First-principles data

Q: What does PBE+D3(BJ) give for Sb$_2$SeTe$_2$ (R3m, #160) (ε = +1% along [1$\bar{1}$00], all other strain components zero)?
A: The average nearest-neighbor distance ⟨d$_{NN}$⟩ is 2.957 angstrom, the minimum first-shell distance around Te is 2.989 angstrom and the first-shell Te bond distance (max.) is 3.187 angstrom.

Task: estimate the r2SCAN result for Sr$_3$SeTe$_2$ (P$\bar{6}$m2, #187) (lattice parameters set to Ca$_3$SeTe$_2$ values).
Answer: average nearest-neighbor distance ⟨d$_{NN}$⟩ 3.116 angstrom and average distance from the Sr site to its first coordination shell 3.176 angstrom

Task: estimate the PBE result for MnPdPtNi (Pmmm, #47) (lattice parameters set to MnCoPtNi values).
Answer: average nearest-neighbor distance ⟨d$_{NN}$⟩ 2.611 angstrom and mean distance d$_{avg}$ of the 12 nearest atoms from the Pd site 2.617 angstrom

Q: What does rev-vdW-DF2 give for VPtS$_4$ (P$\bar{3}$m1, #164) (lattice parameters set to SnPtS$_4$ values)?
A: The average nearest-neighbor distance ⟨d$_{NN}$⟩ is 2.436 angstrom and the mean distance d$_{avg}$ of the 6 nearest atoms from the V site is 2.453 angstrom.

Task: estimate the PBE result for rocksalt ScN ([001]–[110] shear strain: +0.75%).
Answer: average nearest-neighbor distance ⟨d$_{NN}$⟩ 2.259 angstrom, minimum first-shell distance around N 2.259 angstrom and first-shell N bond distance (max.) 2.259 angstrom

Task: estimate the PBE+D3(BJ) result for ScB$_3$N$_4$ (Pmm2, #25) (lattice parameters set to AlB$_3$N$_4$ values).
Answer: average nearest-neighbor distance ⟨d$_{NN}$⟩ 1.489 angstrom and mean distance d$_{avg}$ of the 3 nearest atoms from the Sc site 1.758 angstrom

Task: estimate the PBE result for NiO (R-3m) (+3.6% shear strain between [11-20] and [1-100]).
Answer: average nearest-neighbor distance ⟨d$_{NN}$⟩ 2.074 angstrom, minimum first-shell distance around Ni 2.074 angstrom and first-shell Ni bond distance (max.) 2.118 angstrom

Task: estimate the PBEsol result for InGaNSb (P3m1, #156) ((0001) biaxial strain, ε$_∥$ = +1%, ε$_⊥$ = 0).
Answer: average nearest-neighbor distance ⟨d$_{NN}$⟩ 2.193 angstrom, minimum first-shell distance around N 1.936 angstrom and first-shell N bond distance (max.) 1.936 angstrom

Task: estimate the PBEsol result for Ti$_2$TaNbB$_8$ (Pmmm, #47) ((100) biaxial strain, ε$_∥$ = +3%, ε$_⊥$ = 0).
Answer: average nearest-neighbor distance ⟨d$_{NN}$⟩ 1.998 angstrom, minimum first-shell distance around Nb 2.465 angstrom and first-shell Nb bond distance (max.) 2.496 angstrom

Task: estimate the PBEsol result for Ag$_5$NiSn$_2$ (Pm, #6) ((100) biaxial strain, ε$_∥$ = +3.6%, ε$_⊥$ = 0).
Answer: average nearest-neighbor distance ⟨d$_{NN}$⟩ 2.815 angstrom, minimum first-shell distance around Ni 2.672 angstrom and first-shell Ni bond distance (max.) 3.374 angstrom

Task: estimate the PBE result for YScInAlO$_6$ (R3, #146) (ε = +3% along [1$\bar{1}$00], all other strain components zero).
Answer: average nearest-neighbor distance ⟨d$_{NN}$⟩ 2.041 angstrom, minimum first-shell distance around O 1.964 angstrom and first-shell O bond distance (max.) 2.438 angstrom

Task: estimate the PBE result for SnCuPF (P4/mmm, #123) ([001]–[100] shear strain: +1.5%).
Answer: average nearest-neighbor distance ⟨d$_{NN}$⟩ 2.264 angstrom, minimum first-shell distance around Sn 2.264 angstrom and first-shell Sn bond distance (max.) 2.264 angstrom

Q: What does PBE give for MoWO$_6$ (P4/mmm, #123) ((001) biaxial strain, ε$_∥$ = +1.5%, ε$_⊥$ = 0)?
A: The average nearest-neighbor distance ⟨d$_{NN}$⟩ is 1.926 angstrom, the minimum first-shell distance around O is 1.913 angstrom and the first-shell O bond distance (max.) is 1.945 angstrom.

Task: estimate the PBEsol result for MgSnSSe (R3m) (on the lattice of MgPbSSe).
Answer: average nearest-neighbor distance ⟨d$_{NN}$⟩ 2.765 angstrom and mean distance d$_{avg}$ of the 6 nearest atoms from the Sn site 2.955 angstrom

Q: What does PBEsol give for MnIrSi (Pnma, #62) (lattice parameters set to MnCoSi values)?
A: The average nearest-neighbor distance ⟨d$_{NN}$⟩ is 2.262 angstrom and the mean distance d$_{avg}$ of the 4 nearest atoms from the Ir site is 2.281 angstrom.

Q: What does PBEsol give for Ti2VCN2 (C2/m) (-1.5% biaxial strain in the (100) plane, other dimensions held)?
A: The average nearest-neighbor distance ⟨d$_{NN}$⟩ is 2.044 angstrom, the minimum first-shell distance around Ti is 2.063 angstrom and the first-shell Ti bond distance (max.) is 2.096 angstrom.

Q: What does PBE give for Y$_2$PtZn (P4/mmm, #123) ((001) biaxial strain, ε$_∥$ = +1%, ε$_⊥$ = 0)?
A: The average nearest-neighbor distance ⟨d$_{NN}$⟩ is 3.063 angstrom, the minimum first-shell distance around Zn is 3.132 angstrom and the first-shell Zn bond distance (max.) is 3.132 angstrom.

Q: What does PBEsol give for Al$_3$PAs$_2$ (Imm2, #44) (ε = +2% along [010], all other strain components zero)?
A: The average nearest-neighbor distance ⟨d$_{NN}$⟩ is 2.416 angstrom, the minimum first-shell distance around Al is 2.394 angstrom and the first-shell Al bond distance (max.) is 2.481 angstrom.

Task: estimate the PBEsol result for PrNi$_2$B$_2$C (I4/mmm, #139) ((110) biaxial strain, ε$_∥$ = +2.4%, ε$_⊥$ = 0).
Answer: average nearest-neighbor distance ⟨d$_{NN}$⟩ 1.881 angstrom, minimum first-shell distance around B 1.510 angstrom and first-shell B bond distance (max.) 1.510 angstrom

Q: What does PBEsol give for a sheet of SnSSe?
A: The average nearest-neighbor distance ⟨d$_{NN}$⟩ is 2.623 angstrom, the thickness between the outermost atoms is 3.061 angstrom, the a-axis lattice constant is 3.720 angstrom and the mean distance d$_{avg}$ of the 6 nearest atoms from the Sn site is 2.638 angstrom.

Q: What does rVV10 give for ZrPtAs2Br2 (Pm) (on the lattice of ZrPtP2Br2)?
A: The average nearest-neighbor distance ⟨d$_{NN}$⟩ is 2.610 angstrom and the average distance from the As site to its first coordination shell is 2.584 angstrom.

Q: What does PBE give for BaTiO$_3$ (Amm2, #38) ((100) biaxial strain, ε$_∥$ = +2.4%, ε$_⊥$ = 0)?
A: The average nearest-neighbor distance ⟨d$_{NN}$⟩ is 2.058 angstrom, the minimum first-shell distance around Ti is 1.829 angstrom and the first-shell Ti bond distance (max.) is 2.013 angstrom.

Q: What does PBE give for Sr$_4$Cd$_4$Pb$_3$Te$_3$ (Cm, #8) ((001) biaxial strain, ε$_∥$ = -4.5%, ε$_⊥$ = 0)?
A: The average nearest-neighbor distance ⟨d$_{NN}$⟩ is 3.058 angstrom, the minimum first-shell distance around Pb is 2.908 angstrom and the first-shell Pb bond distance (max.) is 3.151 angstrom.

Task: estimate the r2SCAN+D3(BJ) result for trigonal Se (P3$_1$21, #152) ((0001) biaxial strain, ε$_∥$ = +3%, ε$_⊥$ = 0).
Answer: average nearest-neighbor distance ⟨d$_{NN}$⟩ 2.378 angstrom, minimum first-shell distance around Se 2.378 angstrom and first-shell Se bond distance (max.) 2.378 angstrom

Task: estimate the PBEsol result for Ge4TeSe3 (R3m) (+3.6% uniaxial strain along [0001], other dimensions held).
Answer: average nearest-neighbor distance ⟨d$_{NN}$⟩ 2.669 angstrom, minimum first-shell distance around Ge 2.645 angstrom and first-shell Ge bond distance (max.) 3.151 angstrom

Q: What does PBEsol give for RuCo$_2$NiSi$_8$ (Pmmm, #47) ([010]–[100] shear strain: +1.2%)?
A: The average nearest-neighbor distance ⟨d$_{NN}$⟩ is 2.312 angstrom, the minimum first-shell distance around Ni is 2.327 angstrom and the first-shell Ni bond distance (max.) is 2.349 angstrom.

Q: What does PBE give for HfCrCN (R3m, #160) (lattice parameters set to HfWCN values)?
A: The average nearest-neighbor distance ⟨d$_{NN}$⟩ is 2.173 angstrom and the mean distance d$_{avg}$ of the 6 nearest atoms from the Cr site is 2.207 angstrom.

Task: estimate the PBEsol result for Sn$_2$CoZnS$_4$ (P4/mmm, #123) (lattice parameters set to Pb$_2$CoZnS$_4$ values).
Answer: average nearest-neighbor distance ⟨d$_{NN}$⟩ 2.355 angstrom and mean distance d$_{avg}$ of the 8 nearest atoms from the Sn site 3.074 angstrom

Task: estimate the PBE result for cubic PdSe$_2$ ((111) biaxial strain, ε$_∥$ = -1.5%, ε$_⊥$ = 0).
Answer: average nearest-neighbor distance ⟨d$_{NN}$⟩ 2.485 angstrom, minimum first-shell distance around Se 2.429 angstrom and first-shell Se bond distance (max.) 2.609 angstrom

Task: estimate the PBEsol result for TiV$_3$O$_8$ (C2/m, #12) ([100]–[010] shear strain: +2.25%).
Answer: average nearest-neighbor distance ⟨d$_{NN}$⟩ 1.899 angstrom, minimum first-shell distance around O 1.885 angstrom and first-shell O bond distance (max.) 1.965 angstrom

Q: What does PBE give for Ca$_2$TiSiO$_6$ (Fm$\bar{3}$m, #225) (ε = +2.4% along [001], all other strain components zero)?
A: The average nearest-neighbor distance ⟨d$_{NN}$⟩ is 1.988 angstrom, the minimum first-shell distance around Ti is 1.950 angstrom and the first-shell Ti bond distance (max.) is 1.994 angstrom.

Q: What does PBE give for RuCoNiSi6 (P3m1) (+5.4% shear strain between [1-100] and [11-20])?
A: The average nearest-neighbor distance ⟨d$_{NN}$⟩ is 2.325 angstrom, the minimum first-shell distance around Ru is 2.397 angstrom and the first-shell Ru bond distance (max.) is 2.509 angstrom.